Computed values

Be6NiO8 (Fm-3m, cubic); r2SCAN; hole effective mass m_h* harmonically averaged over directions: 1.110 m_0; Voigt–Reuss–Hill shear modulus: 135.1 GPa; modulus of elasticity (Hill average): 338.1 GPa; elastic constant C11: 303.9 GPa; elastic constant C12: 187.2 GPa; elastic constant C44: 234.4 GPa
YAsO (Imm2, orthorhombic); SevenNet-l3i5 (machine-learned potential); formation energy: -2.35 eV per atom